At the r2SCAN level, a suspended 0.59 nm diameter [111]-oriented nanowire of trimolybdenum silicide (space group Pm-3n, #223) (16 atoms per repeat, as Mo12Si4, 300 K, current along the wire) (remark: not checked against measurements; magnetic here, unlike the bulk, perhaps spuriously; functionals differ widely on its moments; gapped, so only thermal carriers conduct and the value is very unsure) shows a ballistic conductance of 0.0149 G₀, a ballistic conductance per cross-sectional area of 0.0042 ×10¹⁵ S/m², a ratio to the bulk's ballistic conductance per area of 0.0054 and a ratio to the bulk's conductivity (at the same constant relaxation time) of 0.0007.